[DFT (r2SCAN)] cubic PtAl (P213), free-standing 0.61 nm diameter [110] nanowire, wire stoichiometry Al7Pt7, 14 atoms in the 1D unit cell (remark: partly reconstructed from the ideal cut): g(EF), electronic density of states per atom at the Fermi level = 0.462 states/(eV atom)
[PBEsol on rescaled r2SCAN geometries] cubic Al3Sc (Pm-3m), free-standing 0.72 nm thick (110) film, 5-atomic-layer slab, Al termination on both surfaces, ordered O overlayer adsorbed on the upper one at a coverage of 4.2 atoms/nm²: density of states at the Fermi energy per conductor atom = 0.355 states/(eV atom)
[DFT (r2SCAN)] cubic W (Im-3m), free-standing 0.67 nm thick (110) film, 3 monolayers: g(EF), electronic density of states per atom at the Fermi level = 0.750 states/(eV atom)
[RPBE on rescaled r2SCAN geometries] cubic NiAl (Pm-3m), free-standing 1.49 nm diameter [111] nanowire, wire stoichiometry Al37Ni37, 74 atoms in the 1D unit cell: g(EF), electronic density of states per atom at the Fermi level = 0.556 states/(eV atom)